Calculated properties

Task: estimate the r2SCAN+rVV10 result for C7H5ONS (P21).
Answer: bulk modulus B 12 GPa

Q: What does r2SCAN+U give for V3O2F6 (P-1)?
A: The bulk modulus B is 88 GPa.

Q: What does r2SCAN give for Ba2BiCu3O6 (P4/mmm)?
A: The bulk modulus B is 100 GPa.

Q: What does r2SCAN+rVV10 give for Ba2CdS3 (Pnma)?
A: The bulk modulus B is 47 GPa.

Q: What does r2SCAN+rVV10 give for lanthanum antimonide (LaSb) (P4/mmm)?
A: The bulk modulus B is 63 GPa.
Experimentally, LaSb (Fm-3m) has a bulk modulus of 71.5 GPa.

Q: What does r2SCAN give for Y2HfPt9 (P4/mmm)?
A: The bulk modulus B is 203 GPa.

Task: estimate the r2SCAN result for La3FeC4 (C2/m).
Answer: bulk modulus B 90 GPa

Task: estimate the r2SCAN+rVV10 result for Y6BiSb2Te3 (C2/m).
Answer: bulk modulus B 65 GPa

Task: estimate the r2SCAN result for Sr3Pd4In4 (Immm).
Answer: bulk modulus B 67 GPa

Task: estimate the r2SCAN result for Ni21SnB20 (Pm-3m).
Answer: bulk modulus B 210 GPa

Task: estimate the r2SCAN result for TiTaCrMn (F-43m).
Answer: bulk modulus B 175 GPa

Task: estimate the r2SCAN result for Ca2Au4Zn5 (Fmmm).
Answer: bulk modulus B 84 GPa

Q: What does r2SCAN give for Ti2PdZn2 (Cmmm)?
A: The bulk modulus B is 129 GPa.

Q: What does r2SCAN give for V2NiRh (P4/mmm)?
A: The bulk modulus B is 239 GPa.

Q: What does r2SCAN give for barium aluminate (BaAl2O4) (Pnma)?
A: The bulk modulus B is 132 GPa.

Task: estimate the r2SCAN result for Y4AuSeS2 (P2/m).
Answer: bulk modulus B 82 GPa

Q: What does r2SCAN give for Fe2Ni2Ir (C2/m)?
A: The bulk modulus B is 216 GPa.

Q: What does r2SCAN give for Y6P3SeS2 (C2/m)?
A: The bulk modulus B is 90 GPa.

Task: estimate the r2SCAN result for La3ScMg2 (P4/mmm).
Answer: bulk modulus B 35 GPa

Q: What does r2SCAN+rVV10 give for gamma-NaAsSe2?
A: The bulk modulus B is 21 GPa.

Task: estimate the r2SCAN result for SrMg6In2 (P4/mmm).
Answer: bulk modulus B 39 GPa

Q: What does r2SCAN give for GdTl3 (Pm-3m)?
A: The bulk modulus B is 53 GPa.

Q: What does r2SCAN give for FrGa3 (I-4m2)?
A: The bulk modulus B is 34 GPa.

Q: What does r2SCAN give for Rh6In2C (Fm-3m)?
A: The bulk modulus B is 224 GPa.